At the r2SCAN+rVV10 level, the Al_n cluster (n = 5) on silylated α-cristobalite SiO2(101) (OSiMe3 coverage 2.4 nm⁻², OH coverage 2.4 nm⁻²) (without surface reaction) (remark: this method missed its lab check; may include a change of the surface itself; an atom lies within the surface; rests on an intact structure that is metastable against reacting with the surface; the flat form isn't level) shows a flat-lying to heaped or upright conversion energy of -0.44 eV.

At the r2SCAN+rVV10 level, a supported Pt_5 cluster on bare TiC(100) (without surface reaction) (remark: this method missed its lab check; a larger cell may hold a lower, longer shape) shows a flat-lying to heaped or upright conversion energy of -0.52 eV.

At the r2SCAN+rVV10 level, a cluster of 3 Mn atoms on adsorbate-free Si(100) in the p(2×2) buckled-dimer reconstruction (without surface reaction) (remark: this method missed its lab check; an atom lies within the surface; may include a change of the surface itself; the heaped form may be barely stable, or a saddle; the flat form isn't level) shows a flat-lying to heaped or upright conversion energy of 0.75 eV.

At the DFT (PBEsol) level, a 5-atom Mg cluster on bare tetragonal W2N(001), of the β-Mo2N type (unreacted with the surface) (remark: the same calculation in r2SCAN+rVV10 missed its lab check; a larger cell may hold a lower, longer shape; the surface is metastable, as it has a lower form) shows a flat-lying to heaped or upright conversion energy of 1.36 eV.

At the rev-vdW-DF2 level, an adsorbed Pd 5-mer on clean rutile-type TiO2(110) (without surface reaction) (remark: the same calculation in r2SCAN+rVV10 missed its lab check; depends on the slab's thickness) shows a flat-lying to heaped or upright conversion energy of -0.91 eV.

According to DFT (PBEsol), 4-atom Sn cluster on the Ir(111) surface (without surface reaction) (remark: the same calculation in r2SCAN+rVV10 missed its lab check) has a flat-lying to heaped or upright conversion energy of 1.88 eV.

According to DFT (PBEsol), a 3-atom Fe cluster on monolayer MoTe2 (unreacted with the surface) (remark: the same calculation in r2SCAN+rVV10 missed its lab check; an atom lies within the surface; rests on an intact structure that is metastable against reacting with the surface; the flat form isn't level) has a flat-lying to heaped or upright conversion energy of -1.52 eV.

At the RPBE level, 6-atom Mn cluster on the Pt(111) surface (without surface reaction) (remark: the same calculation in r2SCAN+rVV10 missed its lab check) shows a flat-lying to heaped or upright conversion energy of 1.49 eV.

At the rev-vdW-DF2 level, a cluster of 6 Zn atoms on a MoS2 monolayer (without surface reaction) (remark: the same calculation in r2SCAN+rVV10 missed its lab check; a larger cell may hold a lower, longer shape) shows a flat-lying to heaped or upright conversion energy of 0.25 eV.

At the r2SCAN+rVV10 level, 4-atom Nb cluster on the Ag(111) surface (without surface reaction) (remark: this method missed its lab check) shows a flat-lying to heaped or upright conversion energy of 0.89 eV.

According to rev-vdW-DF2, a 5-atom Fe cluster on bare wurtzite ZnO(10-10) (unreacted with the surface) (remark: the same calculation in r2SCAN+rVV10 missed its lab check) has a flat-lying to heaped or upright conversion energy of -0.10 eV.